{"compound": "HfZrS3Se", "space_group": "Pm", "system": "-1% uniaxial strain along [001]", "method": "rVV10", "min. optical phonon freq. at Γ (imag. as negative) [cm-1]": 60.27}
{"compound": "Cd1 Hg2 Mg1 Se4", "space_group": "I-42m", "system": "under uniaxial strain of -1.6% in the [100] direction", "method": "HSE", "remark": "without LO-TO splitting", "highest optical phonon frequency at Γ [cm-1]": 273}